crystal  symmetry  expt.  theory  remark  B/G ratio  longitudinal elastic wave velocity (vl) [km s⁻¹]  vt [km s⁻¹]  Debye-averaged speed of sound [km s⁻¹]  ΘD [K]  minimal lattice thermal conductivity (k_min) [W m-1 K-1]
Sc-Ta-Pd-Sn compound ScTaPd2Sn2  Pmn21  -  r2SCAN  -  2.21  4.78  2.54  2.84  308  0.73
Ca2Mg(CO3)3  P31c  -  r2SCAN  -  2.97  6.92  3.34  3.75  498  1.5
ZnNiFe4O8 (zinc nickel iron oxide)  R3m  -  r²SCAN+U  -  2.56  7.38  3.74  4.19  568  1.7
La-Y-In compound La8YIn2  Immm  -  r2SCAN  metallic, and in good metals electrons carry most of the heat  3.02  2.76  1.32  1.49  135  0.28
La-Mg-Ni-Au compound La2Mg4NiAu  Amm2  -  r2SCAN  metallic, and in good metals electrons carry most of the heat  2.05  4.01  2.18  2.43  253  0.57
cubic cesium lead chloride  -  longitudinal speed of sound = 2.594 km/s (cubic perovskite, 323 K, isotropic Hill average from single-crystal constants, pulse ultrasonic elastic constants), transverse speed of sound = 1.166 km/s (cubic perovskite, 323 K, isotropic Hill average from single-crystal constants, pulse ultrasonic elastic constants), Debye temperature = 119 K (cubic perovskite, single crystal, 323 K, from elastic constants, isotropic Hill average from single-crystal elastic constants, ultrasonic pulse)  r²SCAN+rVV10  -  2.41  3.15  1.63  1.82  165  0.33
MgSO4·5H2O  P-1  -  r²SCAN+rVV10  -  1.70  4.98  2.86  3.17  467  1.5
Hf-Ti-Pd compound Hf4TiPd  P4/mmm  -  r2SCAN  metallic, and in good metals electrons carry most of the heat  3.59  3.50  1.58  1.78  195  0.50
V-Pd-Au compound VPd5Au4  P4/mmm  -  r2SCAN  metallic, and in good metals electrons carry most of the heat  3.58  4.01  1.81  2.04  242  0.67
Rb3TaS4 (rubidium tantalum sulfide)  Pnma  -  r²SCAN+rVV10  -  2.28  2.93  1.54  1.72  162  0.34
Ta-V-W compound Ta2VW  Fm-3m  -  r2SCAN  metallic, and in good metals electrons carry most of the heat  2.35  4.62  2.41  2.69  314  0.81
Cr-Ni-Rh compound Cr3NiRh12  P4/mmm  -  r2SCAN  metallic, and in good metals electrons carry most of the heat  1.68  6.21  3.58  3.97  497  1.3
Na3CuSnSe4 (sodium copper tin selenide)  P21/c  -  r²SCAN+rVV10  -  2.28  3.28  1.73  1.93  197  0.44
Cr2Te2Se  R-3m  -  r²SCAN+rVV10  -  1.59  3.33  1.95  2.16  224  0.49
AgAsO2  C2  -  r2SCAN  -  2.85  3.64  1.78  2.00  233  0.61
AgNiCo4S8 (silver nickel cobalt sulfide)  F-43m  -  r2SCAN  metallic, and in good metals electrons carry most of the heat  2.81  5.62  2.76  3.10  370  0.99
Nb4SiTe4  Pbam  -  r²SCAN+rVV10  metallic, and in good metals electrons carry most of the heat  1.54  2.97  1.75  1.94  194  0.41
Cu-Au-Al compound Cu2Au6Al  Fmmm  -  r2SCAN  metallic, and in good metals electrons carry most of the heat  6.04  3.41  1.26  1.43  169  0.52
C14H26Cu2N4O10  P-1  -  r²SCAN+rVV10  -  2.13  4.50  2.42  2.70  390  1.2
Mg3PdAl3Si2 (magnesium palladium aluminum silicide)  P-62m  -  r2SCAN  metallic, and in good metals electrons carry most of the heat  1.82  6.74  3.79  4.22  487  1.2
Nb-Ru-Pd compound Nb2Ru3Pd3  Pmmm  -  r2SCAN  metallic, and in good metals electrons carry most of the heat  1.96  6.13  3.38  3.76  456  1.2
PbPdF4 (lead palladium fluoride)  I4/mcm  -  r2SCAN  -  4.19  3.80  1.62  1.83  217  0.63
CaPtInSn  Cmc21  -  r2SCAN  metallic, and in good metals electrons carry most of the heat  1.94  3.87  2.14  2.38  251  0.57
dolomite-type MgSn(BO3)2  -  -  r2SCAN  -  1.69  7.80  4.49  4.98  699  2.1